{"compound": "ordered SrHf0.5Ti0.5O3", "space_group": "P4/mmm", "system": "-1% strain applied along the [100] axis", "method": "PBE+U", "remark": "doubtful", "hole conductivity effective mass (directional harmonic mean) [m₀]": 1.233}
{"compound": "ordered Mg0.25Cd0.25Zn0.5O", "space_group": "R3m", "system": "-0.75% (0001) biaxial strain", "method": "DFT (PBE)", "hole conductivity effective mass (directional harmonic mean) [m₀]": 0.582, "ΔE vs. the undeformed cell [meV/atom]": 0.873, "average of the two in-plane principal stresses (tension taken as positive) [GPa]": -1.474}
{"compound": "ordered In0.5Ga1.5O3", "space_group": "Cm", "method": "PW91", "remark": "doubtful", "hole conductivity effective mass (directional harmonic mean) [m₀]": 3.735}
{"compound": "tungstic oxide", "space_group": "Im-3", "method": "DFT (PBE)", "remark": "doubtful", "hole conductivity effective mass (directional harmonic mean) [m₀]": 1.898}
{"compound": "ordered Mg0.5Zn0.5O", "space_group": "Cm", "system": "under 6 GPa", "method": "PBE+D3(BJ)", "hole conductivity effective mass (directional harmonic mean) [m₀]": 0.919}
{"compound": "h-BN", "space_group": "P63/mmc", "system": "+1% biaxial strain in the (0001) plane", "method": "DFT-LDA", "remark": "doubtful", "hole conductivity effective mass (directional harmonic mean) [m₀]": 0.911}
{"compound": "zinc(II) sulfide", "space_group": "P63mc", "system": "under biaxial strain of +1.6% in the (0001) plane, other dimensions fixed", "method": "DFT (PBEsol)", "hole conductivity effective mass (directional harmonic mean) [m₀]": 0.358, "ΔE vs. the undeformed cell [meV/atom]": 4.836, "average of the two in-plane principal stresses (tension taken as positive) [GPa]": 2.847, "experimental value": "unstrained ZnS (wurtzite, P63mc): hole mass = 0.6 m_e"}
{"compound": "PbHgSeTe", "space_group": "R3m", "method": "DFT-LDA", "hole conductivity effective mass (directional harmonic mean) [m₀]": 0.544}
{"compound": "InGa4AlP6", "space_group": "Cm", "method": "DFT (PBEsol)", "hole conductivity effective mass (directional harmonic mean) [m₀]": 0.275}
{"compound": "Ga3SeS2", "space_group": "C2/m", "system": "+0.8% (010) biaxial strain", "method": "r2SCAN+rVV10", "hole conductivity effective mass (directional harmonic mean) [m₀]": 0.377}
{"compound": "InGa2PAs2", "space_group": "Imm2", "method": "DFT-LDA", "hole conductivity effective mass (directional harmonic mean) [m₀]": 0.061}
{"compound": "Hf3S4Se2", "system": "nanosheet, -0.75% equibiaxial in-plane strain", "method": "WC", "hole conductivity effective mass (directional harmonic mean) [m₀]": 0.203}
{"compound": "RuFe3C4", "space_group": "R3", "system": "under biaxial strain of -2.25% in the (11-20) plane, other dimensions fixed", "method": "DFT-LDA", "remark": "doubtful: the gap is so narrow that the bands may be inverted", "hole conductivity effective mass (directional harmonic mean) [m₀]": 2.631}
{"compound": "SnSi2O6", "space_group": "C2", "system": "constrained to the GeSi2O6 lattice", "method": "rVV10", "hole conductivity effective mass (directional harmonic mean) [m₀]": 2.484}
{"compound": "HfSnO4", "space_group": "Cmmm", "system": "+1.6% (100) biaxial strain", "method": "AM05", "hole conductivity effective mass (directional harmonic mean) [m₀]": 1.781, "ΔE vs. the undeformed cell [meV/atom]": 9.928, "average of the two in-plane principal stresses (tension taken as positive) [GPa]": 7.667}
{"compound": "W4SSe7", "space_group": "P3m1", "method": "GLLB-SC", "hole conductivity effective mass (directional harmonic mean) [m₀]": 1.125}
{"compound": "Sr2ZrSnO6", "space_group": "I4/m", "method": "vdW-DF", "remark": "doubtful", "hole conductivity effective mass (directional harmonic mean) [m₀]": 2.507}
{"compound": "ordered Zr0.5Ti0.5O2", "space_group": "Cmmm", "system": "under biaxial strain of +2% in the (001) plane, other dimensions fixed", "method": "r2SCAN meta-GGA", "hole conductivity effective mass (directional harmonic mean) [m₀]": 2.389}
{"compound": "tetragonal lead titanium oxide", "system": "under biaxial strain of +2% in the (001) plane, other dimensions fixed", "method": "DFT (PBEsol)", "hole conductivity effective mass (directional harmonic mean) [m₀]": 0.523}
{"compound": "monoclinic HfO2", "space_group": "P21/c", "system": "+5.4% shear strain between [100] and [010]", "method": "DFT (PBE)", "remark": "doubtful", "hole conductivity effective mass (directional harmonic mean) [m₀]": 2.422}
{"compound": "orthorhombic MgSiN2", "space_group": "Pna21", "method": "AM05", "hole conductivity effective mass (directional harmonic mean) [m₀]": 1.387}
{"compound": "CuFeZr2O6", "space_group": "R3", "method": "LDA+U", "remark": "doubtful", "hole conductivity effective mass (directional harmonic mean) [m₀]": 2.472}
{"compound": "InGaAl2O6", "space_group": "Cm", "system": "+0.5% biaxial strain in the (001) plane", "method": "DFT-LDA", "hole conductivity effective mass (directional harmonic mean) [m₀]": 0.996, "ΔE vs. the undeformed cell [meV/atom]": 0.153, "average of the two in-plane principal stresses (tension taken as positive) [GPa]": 0.798}
{"compound": "ZrSiC2", "space_group": "P63mc", "method": "optB88-vdW", "hole conductivity effective mass (directional harmonic mean) [m₀]": 0.707}